Computed values

* splitting of surface-bound IrCl(CO)3 into surface-bound Ir(CO)3 and Cl on the Al/Ir-terminated (110) face of IrAl already carrying 7.8 adsorbed hydrogen atoms per square nanometer, 1.02 nm² cell: harmonic transition-state theory on RPBE//rev-vdW-DF2 (remark: a bond is so stretched that an adsorbate may be little more than its pieces; an adsorbed state may be short-lived; may be too fast, as any rise to the separated fragments isn't counted) log10 of the forward rate constant in s⁻¹ (200 °C) 10.9, log10 of the forward rate constant in s⁻¹ (300 °C) 11.2, log10 of the forward rate constant in s⁻¹ (400 °C) 11.5
* SiH2I–I bond-breaking step SiH2I2* → SiH2I* + I* on Si-terminated NiSi2(111) with 1.7 PF3 nm⁻² preadsorbed, 1.15 nm² cell: harmonic transition-state theory on rev-vdW-DF2 (remark: this method missed its lab check on clean surfaces' barriers; an adsorbed state may be short-lived; only an estimate, as no saddle converged) log10 of the forward rate constant in s⁻¹ (200 °C) 11.5, log10 of the forward rate constant in s⁻¹ (300 °C) 11.7, log10 of the forward rate constant in s⁻¹ (400 °C) 11.8, log10 of the backward rate constant in s⁻¹ (300 °C, per site at unit coverages) 0.6
* CH3C(CH)NC(CH2)NC(CH2)CH3* → CH3C(CH)NC(CH2)NC(CH2)CH2* + H* on η2-CuAl(001) (Al/Cu-terminated, axis convention b < c < a): harmonic transition-state theory on rev-vdW-DF2 (remark: this method missed its lab check on barriers) log10 of the forward rate constant in s⁻¹ (200 °C) 3.0, log10 of the forward rate constant in s⁻¹ (300 °C) 4.6, log10 of the forward rate constant in s⁻¹ (400 °C) 5.8, log10 of the backward rate constant in s⁻¹ (300 °C, per site at unit coverages) 8.8
* reaction Ti(CH2)* → Ti* + CH2* on Si/Ti-terminated C54-TiSi2(131) (axes a < b < c): harmonic transition-state theory on r2SCAN+rVV10//rev-vdW-DF2 (remark: the same calculation in rev-vdW-DF2 missed its lab check on barriers) log10 of the forward rate constant in s⁻¹ (200 °C) 6.7, log10 of the forward rate constant in s⁻¹ (300 °C) 7.8, log10 of the forward rate constant in s⁻¹ (400 °C) 8.6, log10 of the backward rate constant in s⁻¹ (300 °C, per site at unit coverages) 7.1
* the reaction H2* → 2 H* on Ru(0001) precovered with 3.1 Me-amd per nm², 1.59 nm² cell, Me-amd: N,N'-dimethylacetamidinate: harmonic transition-state theory on optB88-vdW//rev-vdW-DF2 (remark: the same calculation in rev-vdW-DF2 missed its lab check on clean surfaces' barriers; an adsorbed state may be short-lived; no saddle was found on the path) log10 of the forward rate constant in s⁻¹ (200 °C) 13.0, log10 of the forward rate constant in s⁻¹ (300 °C) 13.1, log10 of the forward rate constant in s⁻¹ (400 °C) 13.1
* reaction Hf(CH3O)(MeCp)2(NH)* → Hf(CH3O)(MeCp)2N* + H* on Hf/N-terminated HfN(100): harmonic transition-state theory on rev-vdW-DF2 (remark: this method missed its lab check on barriers) log10 of the forward rate constant in s⁻¹ (200 °C) -2.1, log10 of the forward rate constant in s⁻¹ (300 °C) 0.5, log10 of the forward rate constant in s⁻¹ (400 °C) 2.2, log10 of the backward rate constant in s⁻¹ (300 °C, per site at unit coverages) -0.7
* the reaction BHF2* → BHF* + F* on Pt(111): harmonic transition-state theory on r2SCAN+rVV10//rev-vdW-DF2 (remark: the same calculation in rev-vdW-DF2 missed its lab check on barriers; only an estimate, as no saddle converged; further bonds break past the saddle) log10 of the forward rate constant in s⁻¹ (200 °C) 1.0, log10 of the forward rate constant in s⁻¹ (300 °C) 3.0, log10 of the forward rate constant in s⁻¹ (400 °C) 4.4, log10 of the reaction probability per collision from the gas (300 °C) -10.3
* reaction Al(CH3CH(CH2)CH3)(hfac)* → Al(CH3CH(CH2)CH3)* + hfac* on Al/Cu-terminated θ-CuAl2(101), hfac: hexafluoroacetylacetonate: harmonic transition-state theory on RPBE//rev-vdW-DF2 (remark: the saddle has no imaginary mode on a rigid slab) log10 of the forward rate constant in s⁻¹ (200 °C) 0.5, log10 of the forward rate constant in s⁻¹ (300 °C) 2.8, log10 of the forward rate constant in s⁻¹ (400 °C) 4.5
* CH2NH2(ads) → CH2(ads) + NH2(ads) on ScSi(010) (Sc/Si termination, cell axes c < a < b): harmonic transition-state theory on RPBE//rev-vdW-DF2 log10 of the forward rate constant in s⁻¹ (200 °C) 2.2, log10 of the forward rate constant in s⁻¹ (300 °C) 4.2, log10 of the forward rate constant in s⁻¹ (400 °C) 5.7, log10 of the backward rate constant in s⁻¹ (300 °C, per site at unit coverages) -1.0
* dissociation of adsorbed SiH3CH3 into adsorbed CH3 and SiH3 on Si-terminated Mo3Si(110) with 17.7 preadsorbed F atoms per nm², 1.35 nm² cell: harmonic transition-state theory on optB88-vdW//rev-vdW-DF2 (remark: the same calculation in rev-vdW-DF2 missed its lab check on clean surfaces' barriers; the surface itself rearranges; the layer rearranges into a higher form than its reference, and a lower one may exist; only an estimate, as no saddle converged) log10 of the forward rate constant in s⁻¹ (200 °C) -31.3, log10 of the forward rate constant in s⁻¹ (300 °C) -24.1, log10 of the forward rate constant in s⁻¹ (400 °C) -19.0, log10 of the backward rate constant in s⁻¹ (300 °C, per site at unit coverages) 2.4, log10 of the reaction probability per collision from the gas (300 °C, if the layer doesn't block it) -35.8
* MoF6* + B* → MoF5* + BF* over Mo(321) at an B precoverage of 16.2 per nm², 1.11 nm² cell: harmonic transition-state theory on RPBE//rev-vdW-DF2 (remark: the search may have missed a lower arrangement of the layer; may be too fast, as any rise to the separated fragments isn't counted) log10 of the forward rate constant in s⁻¹ (200 °C, per site at unit coverages) 1.3, log10 of the forward rate constant in s⁻¹ (300 °C, per site at unit coverages) 3.5, log10 of the forward rate constant in s⁻¹ (400 °C, per site at unit coverages) 5.0
* the reaction Ir(acac)(CO)2* → Ir(CH3C(O)CC(CH3)O)(CO)2* + H* on Ir(111) precovered with 15.5 Zn per nm², 1.61 nm² cell, acac: acetylacetonate: harmonic transition-state theory on rev-vdW-DF2 (remark: this method missed its lab check on clean surfaces' barriers; may be too fast, as any rise to the separated fragments isn't counted) log10 of the forward rate constant in s⁻¹ (200 °C) -15.9, log10 of the forward rate constant in s⁻¹ (300 °C) -11.0, log10 of the forward rate constant in s⁻¹ (400 °C) -7.6, log10 of the reaction probability per collision from the gas (300 °C) -21.6
* the reaction Al(N(CH3)2)2(Me-amd)* → Al(N(CH3)2)(Me-amd)* + N(CH3)2* on Al/Ru-terminated RuAl(110), Me-amd: N,N'-dimethylacetamidinate: harmonic transition-state theory on rev-vdW-DF2 (remark: this method missed its lab check on barriers) log10 of the forward rate constant in s⁻¹ (200 °C) 7.0, log10 of the forward rate constant in s⁻¹ (300 °C) 8.0, log10 of the forward rate constant in s⁻¹ (400 °C) 8.7, log10 of the backward rate constant in s⁻¹ (300 °C, per site at unit coverages) 2.9, log10 of the reaction probability per collision from the gas (300 °C) 0.0
* dissociation Si3H8* → SiH3SiHSiH3* + H* on the mixed Ru/Si-terminated RuSi(110) surface (CsCl structure) precovered with 6.2 CO per nm², 0.97 nm² cell: harmonic transition-state theory on rev-vdW-DF2 (remark: this method missed its lab check on clean surfaces' barriers; it may split as it lands; the barrier may be too high, as the path starts above the reactants' lowest state) log10 of the forward rate constant in s⁻¹ (200 °C) 4.1, log10 of the forward rate constant in s⁻¹ (300 °C) 5.7, log10 of the forward rate constant in s⁻¹ (400 °C) 6.8
* Ni(CH2CHCH2)* → Ni(CH2CHCH)* + H* on the Ni/Si-terminated NiSi(010) surface (lattice parameters b < a < c): harmonic transition-state theory on optB88-vdW//rev-vdW-DF2 (remark: the same calculation in rev-vdW-DF2 missed its lab check on barriers) log10 of the forward rate constant in s⁻¹ (200 °C) 4.9, log10 of the forward rate constant in s⁻¹ (300 °C) 6.2, log10 of the forward rate constant in s⁻¹ (400 °C) 7.2, log10 of the backward rate constant in s⁻¹ (300 °C, per site at unit coverages) 7.4
* loss of one H from BHOC(CF3)(CHC(CF3)(O))* to form BOC(CF3)(CHC(CF3)(O))* and H* on rhodium (100): harmonic transition-state theory on r2SCAN+rVV10//rev-vdW-DF2 (remark: the same calculation in rev-vdW-DF2 missed its lab check on barriers) log10 of the forward rate constant in s⁻¹ (200 °C) 10.5, log10 of the forward rate constant in s⁻¹ (300 °C) 11.0, log10 of the forward rate constant in s⁻¹ (400 °C) 11.3, log10 of the backward rate constant in s⁻¹ (300 °C, per site at unit coverages) 3.5
* reaction SiH3N(CH3)2* → SiH2N(CH3)2* + H* on Si-terminated tetragonal MoSi2(112) precovered with 3.6 (Cp) per nm², 1.65 nm² cell: harmonic transition-state theory on r2SCAN+rVV10//rev-vdW-DF2 (remark: the same calculation in rev-vdW-DF2 missed its lab check on clean surfaces' barriers; the layer rearranges into a higher form than its reference, and a lower one may exist; the search may have missed a lower arrangement of the layer; may be too fast, as any rise to the separated fragments isn't counted) log10 of the forward rate constant in s⁻¹ (200 °C) -1.3, log10 of the forward rate constant in s⁻¹ (300 °C) 0.6, log10 of the forward rate constant in s⁻¹ (400 °C) 2.0, log10 of the reaction probability per collision from the gas (300 °C, if the layer doesn't block it) -12.4
* surface reaction CH2CH_ads → CH2_ads + CH_ads on Ni2Al3(10-11), Al termination: harmonic transition-state theory on RPBE//rev-vdW-DF2 log10 of the forward rate constant in s⁻¹ (200 °C) 3.0, log10 of the forward rate constant in s⁻¹ (300 °C) 5.0, log10 of the forward rate constant in s⁻¹ (400 °C) 6.3, log10 of the backward rate constant in s⁻¹ (300 °C, per site at unit coverages) -7.0
* reaction Ni(EtCp)2* → Ni(EtCp)* + (EtCp)* on Al-terminated NiAl(100): harmonic transition-state theory on optB88-vdW//rev-vdW-DF2 (remark: the same calculation in rev-vdW-DF2 missed its lab check on barriers; DFT didn't follow the whole path) log10 of the forward rate constant in s⁻¹ (200 °C) 10.6, log10 of the forward rate constant in s⁻¹ (300 °C) 11.1, log10 of the forward rate constant in s⁻¹ (400 °C) 11.4, log10 of the backward rate constant in s⁻¹ (300 °C, per site at unit coverages) -20.5, log10 of the reaction probability per collision from the gas (300 °C) 0.0
* reaction AlH3(N(CH3)3)* → AlH2(N(CH3)3)* + H* on Al/Rh-terminated RhAl(110) precovered with 5.9 Cl per nm², 1.01 nm² cell: harmonic transition-state theory on RPBE//rev-vdW-DF2 (remark: the layer rearranges into a higher form than its reference, and a lower one may exist; may be too fast, as any rise to the separated fragments isn't counted) log10 of the forward rate constant in s⁻¹ (200 °C) 12.4, log10 of the forward rate constant in s⁻¹ (300 °C) 12.5, log10 of the forward rate constant in s⁻¹ (400 °C) 12.6, log10 of the reaction probability per collision from the gas (300 °C, if the layer doesn't block it) 0.0
* reaction SiH3CH3* → CH3* + SiH3* on Si-terminated IrSi(011) (axes b < a < c) precovered with 8.9 CH3 per nm², 1.57 nm² cell: harmonic transition-state theory on optB88-vdW//rev-vdW-DF2 (remark: the same calculation in rev-vdW-DF2 missed its lab check on clean surfaces' barriers; the layer rearranges into a lower form than its reference; the layer has a lower arrangement that the search missed; the barrier may be too high, as the path starts above the reactants' lowest state; counts from the reactant's rearranged layer; the top may be too high, as its layer is in a higher form than the reactant's; the barrier may be too low, as DFT didn't follow the whole path) log10 of the forward rate constant in s⁻¹ (200 °C) -18.9, log10 of the forward rate constant in s⁻¹ (300 °C) -13.4, log10 of the forward rate constant in s⁻¹ (400 °C) -9.5
* the reaction SiIOCH3* → SiOCH3* + I* on Si-terminated HfSi(210) (axes b < c < a): harmonic transition-state theory on RPBE//rev-vdW-DF2 log10 of the forward rate constant in s⁻¹ (200 °C) 11.9, log10 of the forward rate constant in s⁻¹ (300 °C) 12.0, log10 of the forward rate constant in s⁻¹ (400 °C) 12.1, log10 of the backward rate constant in s⁻¹ (300 °C, per site at unit coverages) 10.8
* reaction CoCp(CO)2* → CoCp(CO)* + CO* on Si-terminated CoSi2(111) precovered with 2.7 N(CH3)2 per nm², 1.49 nm² cell: harmonic transition-state theory on rev-vdW-DF2 (remark: this method missed its lab check on clean surfaces' barriers; may be too fast, as any rise to the separated fragments isn't counted) log10 of the forward rate constant in s⁻¹ (200 °C) 8.1, log10 of the forward rate constant in s⁻¹ (300 °C) 9.0, log10 of the forward rate constant in s⁻¹ (400 °C) 9.6, log10 of the reaction probability per collision from the gas (300 °C, if the layer doesn't block it) -0.1
* Al(CH3)2(a) + NiCl2(a) → Al(CH3)2Cl(a) + NiCl(a) on a Ni(111) surface: harmonic transition-state theory on RPBE//rev-vdW-DF2 (remark: only an estimate, as no saddle converged) log10 of the forward rate constant in s⁻¹ (200 °C, per site at unit coverages) 6.9, log10 of the forward rate constant in s⁻¹ (300 °C, per site at unit coverages) 7.8, log10 of the forward rate constant in s⁻¹ (400 °C, per site at unit coverages) 8.5